Simulation summary

| Formula | Symmetry | System | Theory | Remark | Result |
|---|---|---|---|---|---|
| ordered BaZr0.5Ti0.5O3 | Fm-3m, #225 | neutral Va_O center, periodic cell with 30 atoms | DFT (PBE) | doubtful: the cell isn't fully relaxed | total magnetic moment per cell 1.264 Bohr magnetons; maximum spin magnetic moment on a single atom 0.253 Bohr magnetons |
| L10 FeNi | P4/mmm | (110) surface, 8.7 Å film | DFT (PBE) | - | work function Φ 4.57 eV |
| Ba2HfZrO6 | P4/mmm | neutral Li interstitial, 30-atom cell, from the pure elements | DFT (PBE) | doubtful: it includes the strain energy of another functional's geometry | formation energy E_f 2.35 eV |
| NbW2SnS8 | P-6m2, #187 | Se_S center (site 2 of 4), 1 of 24 replaced | rev-vdW-DF2 | - | energy of substitution 0.55 eV |